Simulation summary

r2SCAN+rVV10 predicts that the reaction P=O + HCl → P(Cl)-OH of one molecule with one P=O bond in B/P co-doped amorphous silica (3 B and 2 P per 14 Si, Si$_{28}$B$_6$P$_4$O$_{75}$ supercell) (at one 1.45 Å bond picked for a low transition state, with the attacked P bonded to 4 O, and the double bond's O to 1 P, with the molecule beside it, before it reacts) (remark: the glass is a bond-switching model) has a net atomic charge on the attacked P (Bader) of 3.80 e, a Bader charge of the double-bond O of -1.45 e, a Bader charge of the chlorine from the molecule of -0.47 e and a transferred-H Bader charge of 0.43 e.